{"formula": "Nb2WO8", "sg": "P21/m", "xc": "r²SCAN+rVV10", "crystallographic density D_x [g/cm³]": 5.40, "signed distance to the hull of all other phases (positive above) [meV atom⁻¹]": 22, "E_coh [eV per atom]": 6.76}
{"formula": "CsHf2Zr3N6", "sg": "P-3m1", "xc": "r²SCAN", "crystallographic density D_x [g/cm³]": 8.60, "signed distance to the hull of all other phases (positive above) [meV atom⁻¹]": 44, "E_coh [eV per atom]": 6.62, "density of states at the Fermi energy [per eV per atom]": 0.24}
{"formula": "CuP2O6 (copper metaphosphate)", "sg": "P2/c", "xc": "r²SCAN+U+rVV10", "crystallographic density D_x [g/cm³]": 3.44, "signed distance to the hull of all other phases (positive above) [meV atom⁻¹]": 40}
{"formula": "VW2Ni4Pt2", "sg": "Immm", "xc": "r²SCAN", "crystallographic density D_x [g/cm³]": 14.95, "signed distance to the hull of all other phases (positive above) [meV atom⁻¹]": 42, "E_coh [eV per atom]": 5.84, "density of states at the Fermi energy [per eV per atom]": 0.63}
{"formula": "Zn11Fe6Ti6O32", "sg": "C2/m", "xc": "r²SCAN+U", "formation energy per atom [eV per atom]": -2.2}
{"formula": "tetragonal dimanganese antimonide(0 0 1) surface", "case": "slab: large", "xc": "r²SCAN", "energy of hydrogen adsorption with the regularized-restored SCAN (r²SCAN) functional [eV]": 0.20, "energy of chlorine adsorption with the regularized-restored SCAN (r²SCAN) functional [eV]": -1.50, "r2SCAN adsorption energy of H relative to that of Cl [eV]": 1.70}
{"formula": "Mg3Rh2Cu2CdSb4(1 0 1) surface", "sg": "P-4m2", "xc": "r²SCAN+rVV10", "surface formation energy [J m⁻²]": 1.1}
{"formula": "ScAu3", "sg": "I4/mmm", "xc": "r²SCAN", "mean energy for a set of vacant lattice sites [eV]": 0.87}
{"formula": "Al2Mo3N6", "sg": "P63/mcm", "xc": "r²SCAN", "formation energy per atom [eV per atom]": -1.0}
{"formula": "Ti8C2N5", "sg": "P41212", "xc": "r²SCAN", "formation energy per atom [eV per atom]": -1.7}
{"formula": "ScAlO3 perovskite", "sg": "Pnma", "case": "gap: G0W0, wavelength: 193, thickness: 500", "xc": "r²SCAN with independent particles and G0W0's gap", "spread of the absorption onset energy E_onset between polarisations [eV]": 0.11, "linear absorption coefficient at a wavelength of 193 nm [per μm]": 0.00, "theoretical maximum solar cell efficiency for a film 500 nm thick [%]": 0.0, "ε_∞ (IPA)": 3.52, "Abbe number V_d": 64.4}
{"formula": "Ti2CO", "sg": "I41/amd", "case": "(101) surface", "xc": "r²SCAN", "workfunction [eV]": 2.1}